MS0 gives a (110) thin film of YInBi<sub>2</sub> (~9 Å thick, outermost Y replaced by Sc) a computed band gap of 0.00 eV.